DFT results

dimolybdenum carbide (space group P3̄1m, trigonal), Si substitutional on C (Si_C) (site 1 of 2), 1 of 9 replaced by AM05 -> electronic density of states near the Fermi level (within about 0.4 eV) 0.605 states/eV per atom
(100)-oriented Ti₂Pt₃Zn surface (space group C2/m, monoclinic), 8.2 Å slab by LDA -> electronic density of states near the Fermi level (within about 0.2 eV) 0.837 states/eV per atom, spin polarization P close to the Fermi level 1.70 %, largest single-site spin moment (m_max) 0.068 μ_B
(112̄0)-oriented Pt₂AuCu surface (space group P6₃/mmc, hexagonal), 4.1 Å slab by PBEsol -> workfunction 5.1 eV
LaPdIn₂, (001)-oriented film, t ≈ 11 Å, outermost In atoms replaced with Sn by HSE06 -> computed energy gap 0.0 eV
CaAg₈Zn₄ (space group C2/m, monoclinic), neutral Zn-site vacancy (V_Zn), 26-atom simulation cell by optPBE-vdW -> electronic density of states near the Fermi level (within about 0.4 eV) 0.328 states/eV per atom
ordered Hf₀.₅Ti₀.₅GeO₄ (space group Cm, monoclinic), N substitutional on O (N_O) (site 4 of 8), 1 of 24 replaced by r²SCAN -> substitution energy E_sub 4.7 eV
Al₄NAs₃ (space group C2, monoclinic), neutral Al-site vacancy (V_Al) (next to 4 As), 48 atoms per supercell, pure elements as reference by HSE06 (remark: doubtful: it includes the strain energy of another functional's geometry) -> energy of formation 3.0 eV
Y₃In₃TiS₈ (space group R3̄m, rhombohedral) by r²SCAN -> computed E_LUMO − E_HOMO 0.055 eV
(112̄0)-oriented WMoCr surface (space group P3m1, trigonal), 6.5 Å slab by PBEsol (remark: doubtful) -> electronic density of states near the Fermi level (within about 0.2 eV) 1.019 states/eV per atom
CoPt3 (space group I4/mmm), (100) surface, 3.8 Å film by MACE-MPA-0 (machine-learned potential) -> γ_surf 2.0 J/m2
wurtzite-stannite Cu2ZnGeS4 (space group Pmn21), Ir substituting for Ge, 1 in 4 by PBEsol (remark: doubtful: the moment doesn't fit the electron count, so bands are partly filled on this k-mesh) -> net spin magnetization integrated over the cell 0.628 μ_B, largest single-site spin moment (m_max) 0.206 μ_B
potassium tantalate (space group Amm2, orthorhombic) by GLLB-SC (remark: doubtful) -> directional harmonic mean hole mass ⟨1/m_h*⟩⁻¹ 1.714 m_0